We ran PBEsol on HfRuCuSi2 (I-4m2) (+0.75% biaxial strain in the (001) plane) (remark: without LO-TO splitting) and found that its top zone-centre optical mode is 536 cm^-1.

We ran PBEsol on AgIn2AsTe2 (I-4m2, #119) (remark: without LO-TO splitting) and found that its top zone-centre optical mode is 203 cm^-1.

When Ru2Ge (Fm-3m) is calculated with PET-MAD-S 1.6 (machine-learned potential) (remark: without LO-TO splitting), the top zone-centre optical mode is 266 cm^-1.

We ran LDA on ScGe2 (Cmcm, #63) (remark: without LO-TO splitting) and found that its top zone-centre optical mode is 284 cm^-1.

When AlBN2 (Pmc21, #26) is calculated with PET-OMAD-S (machine-learned potential) (remark: without LO-TO splitting), the top zone-centre optical mode is 1005 cm^-1.

We ran r²SCAN+rVV10 on HgBr2 (P3m1, #156) (remark: without LO-TO splitting) and found that its top zone-centre optical mode is 151 cm^-1.

We ran r2SCAN on ScZr2Al (P4/mmm) (remark: without LO-TO splitting) and found that its top zone-centre optical mode is 246 cm^-1.

We ran LDA on GeSi7 (Cm) (remark: without LO-TO splitting) and found that its top zone-centre optical mode is 512 cm^-1.